Computed values

| compound | system | method | remark | result |
|---|---|---|---|---|
| OH-terminated amorphous SiO2 (4.1 OH nm⁻²) | band of the torsion of OH bonded to Si (mixed with the motion of the slab's own bonds; the lower in wavenumber of 2 such; one mode per cell) at the reacting site after the step O-H* + SiMe3(NC4H8) → O-SiMe2(NC4H8)* + CH4, cell covering 1.5 square nanometres | rev-vdW-DF2 | not checked against measurements; one small patch, and a learned potential made the glass; the product may have lower forms; less sure, as it couples to atoms that were held | surface-normal component of the infrared intensity per cell 0.8 km/mol |
| OH-terminated amorphous InGaZnO4 (6.9 OH nm⁻²) | band of the antisymmetric Si-Cl stretch of Cl bonded to Si (2 modes per cell) at the reacting site after the step O-H* + O-Si(SiCl3)Cl2* → (O)2Si(SiCl3)Cl* + HCl (earlier: Si2Cl6 binds at O-H and loses Cl as HCl; SiCl3 = trichlorosilyl), cell covering 1.2 square nanometres | r²SCAN+rVV10 | not checked against measurements; one small patch, and a learned potential made the glass; the product may have lower forms | surface-normal component of the infrared intensity per cell 69 km/mol |
| otherwise hydrogen-terminated Si(110) surface | band of the bend of SiH bonded to Ge and two Si (2 modes per cell) beside the reacting site before the step AsH3(g) → AsH2* + H* (at two bonded surface atoms (bare Ge and bare Ge)), cell covering 1.3 square nanometres | DFT-PBEsol | not checked against measurements; rough, from few k-points | in-plane IR intensity per cell (x + y) 450 km/mol |
| (0001)-oriented α-Al2O3 with a hydroxylated surface (15.3 bridging OH sites/nm²) | band of the O-H stretch of hydrogen-bonded OH bonded to two Al and Hf (the higher in wavenumber of 2 such; one mode per cell) at the reacting site after the step O-H* + Hf(OMe)4 → O-Hf(OMe)3* + MeOH, cell covering 1.4 square nanometres | DFT-PBEsol | not checked against measurements; the product may have lower forms; rough, from few k-points | in-plane IR intensity per cell (x + y) 87 km/mol |